Simulation summary

Q: What does DD-PBE0 on HSE06 geometries give for Si on La's site next to Sr on La's site in hexagonal La2O3 in P-3m1 (charge +1, spin 1/2, about C1 symmetry) (remark: a lower, rearranged state exists)?
A: The sum of La atomic spin populations is 0.00 electrons, the sum of O atomic spin populations is 1.00 electrons, the sum of Si atomic spin populations is 0.00 electrons and the sum of Sr atomic spin populations is 0.00 electrons.

Q: What does PBEsol on HSE06 geometries give for the Y-La pair (Y_Zr–La_Zr) in m-zirconium(IV) oxide (charge state -1, total spin 1/2, approximate point group C1) (remark: this charge is never the stable one)?
A: The sum of La atomic spin populations is 0.04 electrons, the sum of O atomic spin populations is 0.98 electrons, the sum of Y atomic spin populations is -0.01 electrons and the sum of Zr atomic spin populations is -0.01 electrons.